Calculated properties

Mn2SnF6 (P-31m), neutral F vacancy, 27-atom cell, from the pure elements
functional: LDA
remark: doubtful: it includes the strain energy of another functional's geometry
formation energy: 5.3 eV